First-principles data

formula; space group; case; theory; near-Fermi-level density of states (DOS, window half-width ≈ 0.2 eV) [states/eV per atom]
Ti6C2N; P42/mnm; (001) surface, 9.2 Å film; LDA; 0.929
Ti2As(001); #62; 12.2 Å film; r²SCAN; 0.866
LaAg2Zn; R-3m; (11-20) surface, 6.9 Å film; optPBE-vdW; 0.813
VNiGa(10-10); #194; 10.7 Å film; HSE06; 0.626